Calculations on a H_i center in Ca4CN4 in Pnma, no. 62 with r2SCAN with HSE06 band edges yield a (1+/1−) CTL above the VBM of 1.86 eV and a (1+/1−) CTL below the CBM of 0.93 eV.
With r²SCAN, we obtain for a random solid solution of CexLa1−xFe2P2 (x = 0.25) in I4/mmm, no. 139 a cell volume per atom of 16.8 A^3/atom.
Calculations on an Al_Si center in In2Li2SiSe6 in Cc, no. 9 with r2SCAN+rVV10 with HSE06 band edges yield a FWHM at 300 K of the luminescence from electron capture by a centre of charge 0 of 0.48 eV.
Calculations on AgRhS2O8 (1 0 1) in C2/m, no. 12 (O termination above 3 O, from the bulk band edges) with HSE06 yield a CBM depth below vacuum of 5.08 eV.
With r²SCAN, we obtain for BaN3Cl (0 1 0) in P21/m, no. 11 (BaN3Cl termination above BaN3Cl, from the bulk band edges) a CBM depth below vacuum of 1.58 eV.
With HSE06, we obtain for a Fe_Mg center in magnesium zinc sulfide MgZnS2 in Pmc21, no. 26 a (1+/0) CTL above the VBM of 0.97 eV, a (1+/0) CTL below the CBM of 2.92 eV, a (0/1−) CTL above the VBM of 3.78 eV and a (0/1−) CTL below the CBM of 0.10 eV.
With r2SCAN with HSE06 band edges, we obtain for a Nb_Mo center in tungsten molybdenum oxide WMoO6 in Amm2, no. 38 a number of unpaired electrons per defect of charge +2 of 1, a number of unpaired electrons per defect of charge +1 of 0.00 and a number of unpaired electrons per defect of charge -1 of 0.00.
Calculations on a Se_As center in As2Se3 in Pnma, no. 62 (Wyck. 4c, x/a = 0.37, y/b = 0.25, z/c = 0.96) with HSE06 (remark: The perfect crystal gains by a distortion that a defect or a carrier set off in another calculation, so it is probably unstable at 0 K, and these numbers are for the undistorted form) yield a (1+/1−) CTL above the VBM of 0.76 eV and a (1+/1−) CTL below the CBM of 0.51 eV.